Computed values

Within RPBE on rescaled r²SCAN geometries, a free-standing (001) nanofilm (thickness 1.88 nm) of iridium monosilicide (Pnma) (24-atomic-layer slab, both surfaces Si-terminated, unrelaxed spacing of 0.89 Å to the subsurface Ir layer, T = 300 K, transport along [100]) (remark: not checked against measurements) is found to have a ballistic conductance per unit width for a Fermi level shift of -0.2 eV of 4.21 G₀/nm, a ballistic conductance per unit width for a Fermi level shift of -0.1 eV of 4.57 G₀/nm, a ballistic conductance per unit width for a Fermi level shift of +0.1 eV of 3.30 G₀/nm and a ballistic conductance per unit width for a Fermi level shift of +0.2 eV of 3.37 G₀/nm.